Compound, Space group, System, Method, Integrated spin magnetization in the atom's Voronoi volume [electrons]
diamond cubic Si, Fd-3m, "Au on Si's site next to interstitial O, charge 0, spin 1/2, about Cs symmetry, nucleus: Si with 4 Si at 2.36 Å, 3.83 Å from the atom with the most spin, mean of 2 alike", r2SCAN on HSE06 geometries, 0.034